{"formula": "AgBrCl", "case": "neutral Cl vacancy in a sheet, 36-atom cell", "xc": "r2SCAN+D3(BJ)-ATM", "electronic DOS in a window of about ±0.4 eV centered on the Fermi energy [states/eV per atom]": 0.749}